Calculated properties

formula & symmetry & case & method & ΔE$_{sub}$ [eV] \\
\hline
Ba1 Ga4 Pd3 & P4/mmm & Al-on-Ga substitution (AlGa), 1 in 16 & r2SCAN meta-GGA & -0.2 \\
lithium zinc orthophosphate (LiZnPO$_{4}$) & I$\bar{4}$ & Ge-on-P substitution (GeP), 1 in 5 & SevenNet-0+D3(BJ) (machine-learned potential) & 4.6 \\